We ran r2SCAN on Ba3 In2 Mg7 (P2/m, no. 10) and found that its shear elastic modulus is 15.4 GPa, its modulus of elasticity is 38.4 GPa, its Poisson coefficient is 0.25, its crystallographic density D$_{x}$ is 3.40 g/cm³, its modulus of hydrostatic compression is 25.5 GPa and its universal anisotropic index is 0.70.